crystal & space group & system & method & remark & result \\
\hline
ZrVSn & P4/nmm & - & HSE06 & - & mean density of states in a window of roughly ±0.2 eV centred on EF 0.384 states/eV per atom \\
Ti₄Ru & I4/m & - & r²SCAN+SOC & - & mean density of states in a window of roughly ±0.2 eV centred on EF 1.253 states/eV per atom \\
VRh & Pmma & - & WC & - & mean density of states in a window of roughly ±0.2 eV centred on EF 1.382 states/eV per atom; ⟨vF⟩ 2.809 10⁵ m/s \\
CuAl7 & Fmmm & - & r²SCAN & - & mean density of states in a window of roughly ±0.2 eV centred on EF 0.323 states/eV per atom \\
ZrTiSe4 & P2/m & +1.5% biaxial strain in the (100) plane & rVV10 & doubtful: the average over energy may be far from the value at the Fermi level itself, and can even change the other way & mean density of states in a window of roughly ±0.2 eV centred on EF 0.221 states/eV per atom \\
CaRuSi₂ & P4/mmm & - & r²SCAN & - & mean density of states in a window of roughly ±0.2 eV centred on EF 0.624 states/eV per atom; ⟨vF⟩ 3.054 10⁵ m/s; direction-averaged Drude plasma frequency 3.643 eV; Drude plasma frequency for light polarized in the basal plane 3.654 eV; intraband plasma frequency ωp (E ∥ c) 3.623 eV; ρ × λ (directional average) 15.55 10⁻¹⁶ Ω m² \\
Zr₆CdAg & Pm-3 & - & r²SCAN+SOC & - & mean density of states in a window of roughly ±0.2 eV centred on EF 1.083 states/eV per atom \\
TiAgAl₂ & Fm-3m & - & HISS & - & mean density of states in a window of roughly ±0.2 eV centred on EF 0.603 states/eV per atom; ⟨vF⟩ 4.056 10⁵ m/s \\